compound  symmetry  system  method  remark  result
H$_{2}$O(a) → OH(a) + H(a) on the Ir(111) surface with a preadsorbed fluorine density of 13.6 atoms/nm²  -  supercell area of 1.03 nm²  optB88-vdW//rev-vdW-DF2  the same calculation in rev-vdW-DF2 missed its lab check on clean surfaces' barriers  activation barrier from the adsorbed reactant 1.96 eV; reverse activation barrier from the separately adsorbed products 0.59 eV; energy of the transition state less that on the clean surface, both relative to the gas -0.33 eV
bare Mo(110)  -  reaction C2H5O* + H2O → EtOH + OH* at a full inhibitor layer of ethanol (bound by EtOH → C2H5O* + ½ H2; 5.9 per nm²), 1.54 nm² cell, gas at 10 Pa  transition-state theory on rev-vdW-DF2//r²SCAN+rVV10  r2SCAN+rVV10 missed its lab check on layers' densities and losses; a barrierless path may exist; includes a rearrangement of the surface; the loss may only thin the layer; the reference surface relaxed to a lower form  log10 of the net rate per site in s⁻¹, ignoring competing reactions (150 °C) 3.0; log10 of the net rate per site in s⁻¹, ignoring competing reactions (250 °C) 3.5; log10 of the net rate per site in s⁻¹, ignoring competing reactions (350 °C) 3.7; log10 of the net rate per site in s⁻¹, ignoring competing reactions (450 °C) 3.6
gas-phase dissociative electron attachment e⁻ + PdCp → Pd + Cp⁻  -  -  r²SCAN-D4//ωB97X-D3(BJ)  not checked against measurements; a structure keeps a stray imaginary mode  thermochemical threshold energy at 0 K 0.43 eV
clean W(110) surface  -  MoCl5 adsorbed on a full inhibitor layer of C6H6 (bound by C6H6 → C6H5* + ½ H2; 2.7 per nm²), surface cell area 1.48 nm²  rev-vdW-DF2//r²SCAN+rVV10  not checked against measurements; it binds more strongly between the inhibitors; the adsorbed precursor is ionized, so this holds only at about one per cell  molecular adsorption energy (negative if bound) -1.44 eV
wurtzite AlN  -  H substituting for N (H$_\text{N}$), q = 0, H displaced into an interstitial–vacancy-like geometry, isotropic average  HSE06 (partly with r²SCAN force constants) + T-matrix and Boltzmann transport  the same calculation in r2SCAN missed its lab check  threshold defect concentration (lowering the lattice thermal conductivity at 300 K by 10%) 3.9e+18 cm⁻³; threshold defect concentration (lowering the lattice thermal conductivity at 300 K by 50%) 5.4e+19 cm⁻³
BaMg$_{2}$Pb$_{2}$  P4/nmm  crystal structure from r2SCAN  r²SCAN+SOC + Boltzmann transport with a constant mean free path  not checked against measurements  transverse orbital magnetoresistance Δρ/ρ (averaged over three axes, with field times mean free path at 100 T nm) 3.1 %; transverse orbital magnetoresistance Δρ/ρ (averaged over three axes, with field times mean free path at 1000 T nm) 100 %; longitudinal orbital magnetoresistance Δρ/ρ (averaged over three axes, with field times mean free path at 100 T nm) 0.86 %; longitudinal orbital magnetoresistance Δρ/ρ (averaged over three axes, with field times mean free path at 1000 T nm) 16 %
the gas-phase dissociative ionization e⁻ + CoCp(CO)(NH3) → CoCp(NH3)⁺ + CO + 2 e⁻  -  -  B2GP-PLYP-D3(BJ)//ωB97X-D3(BJ)  not checked against measurements; a ground state's spin is unsure; spin-contaminated  thermochemical threshold energy at 0 K 6.69 eV
polar orthorhombic ZrO$_{2}$ (space group 29) with cation-site In at 6.25% and compensating O vacancies on 1.56% of the O sublattice  -  fully relaxed, one Zr$_{30}$In$_{2}$O$_{63}$ SQS, uniform shift-across (SA) switching path through Pbcm, O passing through the cation planes  HSE06 on r²SCAN+rVV10 geometries  -  computed band gap (at the transition state) 4.82 eV
amorphous In-Ga-Zn-O (In:Ga:Zn = 1:3:2)  -  Ga atom (bonded to 4 O; 3.93 Å from the defect) at an O vacancy (charge 0; the missing O was bonded to 1 In, 1 Ga and 1 Zn; nearest metals Zn at 1.7 Å, In at 2.0 Å, Ga at 2.6 Å, Zn at 3.2 Å and Ga at 3.6 Å)  r2SCAN meta-GGA  such values missed their lab check; a learned potential made the glass  quadrupole coupling C_Q of ⁷¹Ga 9.9 MHz; field-gradient asymmetry η 0.24
Al$_{3}$Zr  I4/mmm  W substituting for Zr (W$_\text{Zr}$), ZrAl3 prototype, tI16  PBEsol + defect scattering theory  not checked against measurements  residual resistivity in the dilute limit (averaged over directions) 15.1 μΩ cm per at.%
wurtzite AlN doped with 33.3% Sb on the cation sites  -  zero pressure, one Al$_{32}$Sb$_{16}$N$_{48}$ SQS  DFT (PBEsol)  not checked against measurements  lattice constant a 3.276 Å; lattice constant c 5.338 Å
the reaction C2H5* + O* → C2H4* + OH* on Cu(111)  -  -  optB88-vdW//rev-vdW-DF2  the same calculation in rev-vdW-DF2 missed its lab check  activation barrier from the separately adsorbed reactants 0.58 eV
Ru  P6$_{3}$/mmc  free-standing (0001) nanofilm (thickness 1.07 nm), thickness: 5 atomic layers, adsorbate: N (ordered, top side only), coverage: 7.9 atoms/nm²  RPBE on rescaled r²SCAN geometries  this method missed its lab check on elements' work functions  work function (mean of the top and bottom faces) 5.27 eV
perovskite-type SrTiO$_{3}$/CaHfO$_{3}$ superlattice with (001) interfaces  -  1 and 1 cation planes in turn, stress-free, space group Pc, pseudocubic axes a ≤ b  DFT (PBEsol)  the same calculation in r2SCAN+rVV10 missed its lab check; the cell is polar, so this may be a frozen ferroelectric's response; omits the quantum motion that keeps real SrTiO3 non-polar  soft-mode frequency along a 61 cm-1; soft-mode frequency along b 61 cm-1; soft-mode frequency along c 61 cm-1; soft-mode share of the ionic permittivity along a 0.15; soft-mode share of the ionic permittivity along b 0.15; soft-mode share of the ionic permittivity along c 0.41
Li$_{2}$AgAl  F-43m  grain-boundary-free, perfectly rough surfaces (p = 0), orientationally averaged  r²SCAN + a Boltzmann size-effect model  not checked against measurements; its bulk resistivity comes from a calculation that missed its lab check  square-wire resistivity at 295 K (5 nm wide) 23.8 μΩ cm; square-wire resistivity at 295 K (10 nm wide) 15.1 μΩ cm; square-wire resistivity at 295 K (20 nm wide) 10.7 μΩ cm; square-wire resistivity at 295 K (50 nm wide) 8.14 μΩ cm
clean Co(0001) surface  -  reaction Mo(MeCp)(CO)2(NO) → Mo(MeCp)(CO)(NO)* + CO* (Mo(MeCp)(CO)2(NO) = dicarbonyl(methylcyclopentadienyl)(nitrosyl)molybdenum), cell footprint 0.84 nm², gas pressure set to 10 Pa  transition-state theory on optB88-vdW//r²SCAN+rVV10  r2SCAN+rVV10 missed its lab check on sticking probabilities; a higher saddle may lie on the way; the product can fall back, so it assumes a further step that takes 1 s  log10 of the net rate per site in s⁻¹, ignoring competing reactions (150 °C) 3.5; log10 of the net rate per site in s⁻¹, ignoring competing reactions (250 °C) 3.0; log10 of the net rate per site in s⁻¹, ignoring competing reactions (350 °C) 2.7; log10 of the net rate per site in s⁻¹, ignoring competing reactions (450 °C) 2.4
amorphous In-Ga-Zn-O (In:Ga:Zn = 2:1:1)  -  O atom (bonded to 2 In, 1 Ga and 1 Zn; 2.41 Å from the defect) at an O vacancy (charge +2; the missing O was bonded to 1 In, 1 Ga and 1 Zn; nearest metals Ga at 2.1 Å, Zn at 2.1 Å, In at 2.3 Å, In at 3.7 Å and In at 3.8 Å)  r2SCAN meta-GGA  not checked against measurements; a learned potential made the glass; without the cell's charged background, about 0.2 eV higher per unit of positive charge; with the core hole its sign may differ  initial-state O 1s binding-energy shift (relative to its element's mean in the defect-free film) 0.41 eV; initial-state O 1s binding-energy shift (relative to the same atom without the defect) 0.87 eV
amorphous Al2O3 with 7.2 OH per nm²  -  trimethylaluminium adsorbed on a full inhibitor layer of bis(dimethylamino)dimethylsilane (bound by SiMe2(NMe2)2 + H* → SiC4H12N* + C2H7N; 1.8 per nm²), less one molecule per cell,, 1.11 nm² cell  transition-state theory on optB88-vdW//r²SCAN+rVV10  not checked against measurements; one patch of a glass that a learned potential made; the slab has a lower form; with estimated vibrations  Arrhenius activation energy of molecular desorption (250 °C) 1.71 eV; log10 of the rate constant of molecular desorption in s⁻¹ (150 °C) -0.8; log10 of the rate constant of molecular desorption in s⁻¹ (250 °C) 3.1; log10 of the rate constant of molecular desorption in s⁻¹ (350 °C) 5.7
gas-phase dissociation FeCpEt(CO)⁻ (rearranged) → FeCpEt⁻ + CO  -  -  ωB97M-V//ωB97X-D3(BJ)  not checked against measurements; far from the other functionals; the double hybrid and the other functionals disagree  dissociation energy at 0 K 0.90 eV
gas-phase dissociative ionization e⁻ + SnMe(OH)2 → Sn(OH)2 + CH3⁺ + 2 e⁻  -  -  ωB97M-V//ωB97X-D3(BJ)  not checked against measurements  thermochemical threshold energy at 0 K 10.52 eV
gas-phase reaction TiEt → Ti + Et  -  -  ωB97M-V//PBE0-D3(BJ)  a ground state's spin is unsure  bond dissociation enthalpy at 298 K 179.6 kJ/mol; Gibbs energy of reaction at 298 K and 1 bar 142 kJ/mol; Gibbs energy of reaction at 500 K and 1 bar 116 kJ/mol; Gibbs energy of reaction at 700 K and 1 bar 90 kJ/mol
CH$_{3}$C adlayer on the Si-terminated IrSi(011) surface (axes b < a < c)  -  supercell area of 1.57 nm²  rev-vdW-DF2  the surface itself rearranges; lies above a mixture of thinner and denser layers in rev-vdW-DF2  work function (8.3 per nm²) 3.58 eV; mean Bader charge per adsorbate (8.3 per nm²) -0.93 e
Al_6/ML-WS$_{2}$ (ML = monolayer)  -  without surface reaction  r²SCAN+rVV10  this method missed its lab check; a larger cell may hold a lower, longer shape  energy of the heaped or upright form less the flat-lying form -0.77 eV
δ-ZnCl2(100)  -  ligand transfer Cl* + HCOOH → HCOO* + HCl, which hands HCOO to a top Zn atom (originally bonded to 4 Cl), 1.82 nm² cell  HSE06-D3(BJ)//r²SCAN+rVV10  r2SCAN+rVV10 missed its lab check on barriers; a lower path may exist  activation barrier (from the adsorbed state) 1.20 eV; transition-state energy (relative to the separated reactants) 0.79 eV; reverse barrier (from the adsorbed products) 0.74 eV; overall barrier (largest rise from any state to a later one, desorption included) 1.20 eV